First-principles data

InKTe2 [I4/mcm, #140] by r²SCAN → density ρ 4.82 g/cm^3, cohesive energy per atom 2.84 eV/atom
V8BaO16 [P-1, #2] by r2SCAN+U → density ρ 4.57 g/cm^3, energy above the convex hull of competing phases 5 meV atom⁻¹
spinel In2CdS4 by r2SCAN+rVV10 → density ρ 4.86 g/cm^3, energy above the convex hull of competing phases -43 meV atom⁻¹, cohesive energy per atom 3.52 eV/atom; vs measured: density 4.93 g/cm³ (spinel)
spinel Fe2CdO4 by r²SCAN → density ρ 5.79 g/cm^3, energy above the convex hull of competing phases 46 meV atom⁻¹, cohesive energy per atom 4.63 eV/atom; vs measured: density 5.76 g/cm³ (spinel, X-ray density)
AlGa2AsTe3 [Cm, #8] by r²SCAN → density ρ 5.11 g/cm^3, energy above the convex hull of competing phases 30 meV atom⁻¹, cohesive energy per atom 3.15 eV/atom
CuGeAsTe [R3m, #160] by HSE06 → density ρ 5.71 g/cm^3, energy above the convex hull of competing phases 57 meV atom⁻¹
CaSc2Te4 [P2/m] by r²SCAN → density ρ 4.78 g/cm^3, energy above the convex hull of competing phases 14 meV atom⁻¹, cohesive energy per atom 4.31 eV/atom
ThNd3N4 [Cmmm, #65] by r²SCAN → density ρ 8.72 g/cm^3, energy above the convex hull of competing phases 4 meV atom⁻¹, density of states at the Fermi level 0.18 per eV per atom